{"compound": "La₂AgAuO₆", "space_group": "#6", "method": "vdW-DF3-opt2", "remark": "doubtful", "effective mass of electrons [m₀]": 3.25}
{"compound": "Sr₄Sb₃AsH₄", "space_group": "#8", "method": "HSE06", "effective mass of electrons [m₀]": 0.40}